| Compound | Space group | System | Method | Remark | Hf-177 isotropic HFCC [MHz] | ¹⁷⁷Hf dipolar HFC A_dip (A∥ = A_iso + 2A_dip) [MHz] |
|---|---|---|---|---|---|---|
| monoclinic HfO2 | P21/c | Ta on Hf's site next to interstitial N, charge -3, spin 1/2, about C1 symmetry, nucleus: Hf with 7 O at 2.04 to 2.65 Å and 1 N at 2.14 Å, 3.02 Å from the atom with the most spin | hybrid DFT (HSE06) | hardly checked against measurements for such a metal; the isotropic part lacks core polarization | -12.5 | -1.12 |
| HfZrO4 | Pc | La on Zr's site next to a vacancy of O, polar orthorhombic phase, Hf and Zr in alternate (001) planes, charge 0, spin 1/2, on the O site with 1 Hf and 2 Zr at a mean 2.11 Å, about C1 symmetry, nucleus: Hf with 6 O at 2.04 to 2.20 Å, with the most spin | DD-PBE0 on HSE06 geometries | the isotropic part lacks core polarization | 149 | 11.6 |